Simulation summary

Task: estimate the r2SCAN+rVV10 result for Li₂AgAsS₄ (I4̄2m, tetragonal).
Answer: cell volume per atom 20.5 Å³ per atom

Q: What does HSE03 give for S substituting for O (4-fold site) in BaCa2MgSi2O8 (P-3) (12.5% S)?
A: The theoretical largest energy gap near the Fermi level is 5.586 eV and the theoretical energy separation between the highest filled and lowest empty states is 5.586 eV.

Task: estimate the PET-OMat-S (machine-learned potential) result for the (100) surface of BaPtIn3 (I4mm) (4.8 Å film).
Answer: surface energy σ 0.56 J m⁻²

Q: What does SCAN+rVV10 give for Cs₂Br₂ClF₃ (P3m1, trigonal)?
A: The theoretical electronic band gap is 3.28 eV.

Task: estimate the HISS result for PtCuZn₃ (001) (C2/c, monoclinic) (6.5 Å thick layer) (remark: doubtful: it includes the strain energy of another functional's geometry).
Answer: surface energy σ 1.13 J m⁻²

Q: What does hybrid DFT (HSE06) give for the (100) surface of Sc2V3O8 (C2/m) (9.9 Å film)?
A: The ionization energy is 2.51 eV.

Task: estimate the DFT (r2SCAN) result for Zr₄PdAu (P4/mmm, tetragonal).
Answer: K0 129 GPa

Q: What does DFT (r2SCAN) give for Pd₁₀CdNi (C2/m, monoclinic)?
A: The K0 is 171 GPa.

Q: What does r2SCAN+rVV10 give for Na₂SrCoO₄ (100) (I4̄, tetragonal) (5.7 Å thick layer)?
A: The electron affinity χ is 3.78 eV.

Q: What does DFT (r2SCAN) give for Cd substituting for In in Zr4InGe (P4/mcc) (25% Cd)?
A: The N(E) within ~0.4 eV of EF is 0.840 states/eV per atom.

Q: What does HISS give for V₅Al₃ (I4/mmm, tetragonal)?
A: The theoretical electronic band gap is 0.00 eV.

Task: estimate the hybrid DFT (HSE06) result for a neutral Na-on-Ag antisite in Na2AgPO4 (I-42m) (32-atom cell).
Answer: theoretical largest energy gap near the Fermi level 3.483 eV and theoretical energy separation between the highest filled and lowest empty states 3.483 eV

Q: What does hybrid DFT (HSE06) give for AlIn₇ (P6̄m2, hexagonal) (remark: doubtful: it includes the strain energy of another functional's geometry)?
A: The ΔEf is 0.08 eV atom⁻¹.

Task: estimate the DFT (r2SCAN) result for a neutral cobalt antisite on the germanium site in Ba₃Co₄Ge₄ (I4̄3m, cubic) (33-atom supercell) (remark: doubtful: the cells may be in different spin or electronic states, so their differences needn't come from the stated change).
Answer: N(E) within ~0.4 eV of EF 0.618 states/eV per atom

Task: estimate the DFT (r2SCAN) result for the (100) surface of Na2Fe2OSe2 (I4/mmm) (4.0 Å film).
Answer: magnetic moment per atom 1.14 μB/atom

Task: estimate the vdW-DF-cx result for the (10-10) surface of La2Cu3Si (P63/mmc) (4.8 Å film).
Answer: work function φ 1.66 eV

Task: estimate the SCAN+rVV10 result for cadmium substituting for aluminum (site 1 of 3) in MnAl₆ (Cmcm, orthorhombic) (substitution level 1/36).
Answer: N(E) within ~0.4 eV of EF 0.335 states/eV per atom

Task: estimate the DFT (r2SCAN) result for Au3GeSb (P-1) (remark: doubtful; without LO-TO splitting).
Answer: highest optical phonon frequency at Γ 189 cm⁻¹

Q: What does GW (G0W0 from HSE06) give for beryllium substituting for gallium in rhombohedral LaGaO₃ (substitution level 1/6)?
A: The theoretical largest energy gap near the Fermi level is 3.441 eV and the theoretical energy separation between the highest filled and lowest empty states is 2.389 eV.
When undoped LaGaO3 (orthorhombic perovskite, Pnma) is measured, the band gap is 4.4 eV.

Q: What does DFT (PBEsol) give for BaSn₂O₃ (100) (Imma, orthorhombic) (9.2 Å thick layer)?
A: The electron affinity χ is 3.41 eV.

Task: estimate the HISS result for Ba2AuO2Cl (R-3m).
Answer: theoretical electronic band gap 4.02 eV

Task: estimate the r2SCANh result for Cs₅Nb₂S₄Cl₉ (Immm, orthorhombic).
Answer: theoretical largest energy gap near the Fermi level 2.748 eV and theoretical energy separation between the highest filled and lowest empty states 2.748 eV

Task: estimate the HISS result for WSnS₄ (Pmmn, orthorhombic).
Answer: theoretical electronic band gap 0.00 eV

Task: estimate the rev-vdW-DF2 result for Pd₆Ge₂As (101̄0) (P6̄2m, hexagonal) (17.8 Å thick layer).
Answer: work function φ 4.82 eV